Simulation summary

| Formula | Space group | System | Theory | Remark | Spin population summed over all Al atoms [electrons] | Spin population summed over all C atoms [electrons] | Spin population summed over all O atoms [electrons] |
|---|---|---|---|---|---|---|---|
| alpha-Al2O3 | #167 | interstitial C atom, charge +3, spin 1/2, about C1 symmetry | r2SCAN on HSE06 geometries | a lower, rearranged state exists | 0.02 | 0.66 | 0.32 |